Simulation summary

amorphous phase of InGaZnO4 (270 K/ps quench), O atom (bonded to 2 In and 2 Zn; to 2 In and 1 Zn without the defect; 3.38 Å from the defect) at an O vacancy (charge 0; the missing O was bonded to 1 In, 1 Ga and 2 Zn; nearest metals In at 1.6 Å, Zn at 1.8 Å, Ga at 2.3 Å, Zn at 2.8 Å and Ga at 3.4 Å)
functional: DFT-r2SCAN
remark: such values missed their lab check; a learned potential made the glass
quadrupole coupling C_Q of ¹⁷O: 2.93 MHz
field-gradient asymmetry η: 0.40